Computed values

According to SevenNet-0 (machine-learned potential), ordered Ba$_{0.5}$Sr$_{1.5}$Zn in P4mm (+2% [001] uniaxial strain) has a lowest q = 0 optical phonon frequency ν$_{opt}$ (minus sign if imaginary) of 30.20 cm-1.

At the OFR2 level, Sn$_{2}$Si$_{3}$C$_{4}$Ge in P3m1 (-0.5% [11$\bar{2}$0] uniaxial strain) shows a D(E) averaged from about 0.2 eV below to about 0.2 eV above E$_{F}$ of 0.099 states/eV per atom.

According to DD-PBE0, Zn$_{2}$SrBa$_{3}$As$_{2}$Sb$_{2}$ in Pm has a calculated bandgap energy of 0.95 eV.

At the PET-MAD-S 1.6 (machine-learned potential) level, Cu3AsSe4 in I-42m (+4.5% shear strain between [110] and [001]) shows a strain energy per atom of 5.019 meV per atom and a σ$_{shear}$ of 1.589 GPa.

According to Stillinger-Weber (force field), Zn$_{2}$CdTe$_{3}$ in P3m1 (remark: without LO-TO splitting) has a maximum zone-center phonon frequency (no LO-TO splitting) of 271 cm-1.

At the DFT (PBEsol) level, ScPt2Ag in P4/mmm shows an isotropically averaged Drude plasma energy of 4.069 eV, an in-plane Drude plasma frequency of 4.209 eV, a ħω_p,c of 3.773 eV, a direction-averaged resistivity scaling figure of merit (ρ$_{0λ}$) of 16.88 10⁻¹⁶ Ω m², a resistivity–mean free path product in the basal plane of 16.88 10⁻¹⁶ Ω m² and a bulk resistivity × MFP, c direction of 16.90 10⁻¹⁶ Ω m².

At the MACE-MPA-0 (machine-learned potential) level, La2Zn2AsSbO2 in P4mm (+2.4% biaxial strain in the (001) plane) shows a lowest q = 0 optical phonon frequency ν$_{opt}$ (minus sign if imaginary) of 49.37 cm-1.

According to DFT (r2SCAN), AuFeBa$_{2}$N in P4/mmm has an atomic volume of 25.0 A^3/atom.

At the r²SCAN+D3(BJ) level, KRbRuSe2Cl4 in I-4m2 shows a formation enthalpy of -1.09 eV/atom.

At the DFT-LDA level, TiZr$_{2}$SSe$_{5}$ in Cm (pressurized to 2 GPa) shows a D(E) averaged from about 0.2 eV below to about 0.2 eV above E$_{F}$ of 0.204 states/eV per atom.

According to rVV10, In3GaSe2S2 in R3m (at 1.5 GPa) has a calculated bandgap energy of 0.31 eV.

According to DFT (PBEsol), double perovskite Ba2ScNbO6 in Fm-3m has a lowest q = 0 optical phonon frequency ν$_{opt}$ (minus sign if imaginary) of 81.67 cm-1, a one-third of the trace of the high-frequency dielectric tensor of 5.245, an orientationally averaged refractive index in the long-wavelength limit of 2.290 and a birefringence Δn (n$_{e}$ − n$_{o}$) of 0.000.